Formula; System; Functional; Remark; First (lowest) phonon-scattering resonance frequency, from phase shifts, whether sharp or broad [THz]
4H-SiC; Se_C, polytype 4H, site C_h, charge state 0; PBEsol (partly with r2SCAN force constants) + T-matrix; "not checked against measurements; from a small supercell, whose images affect the defect strongly"; 4.5
AlAs; F_As, neutral charge state, relaxed off-site F, interstitial-vacancy-like configuration; PBEsol (partly with r2SCAN force constants) + T-matrix; not checked against measurements; 4.2
GaAs; La_Ga, charge q = 0, with off-site relaxation of La; PBEsol (partly with r2SCAN force constants) + T-matrix; "not checked against measurements; from a small supercell, whose images affect the defect strongly"; 1.4
ZnO; As_O, zero net charge, N↑ − N↓ = 1; HSE06 (partly with r2SCAN force constants) + T-matrix; "not checked against measurements; leaves out scattering by the defect's spin or reorientation"; 1.9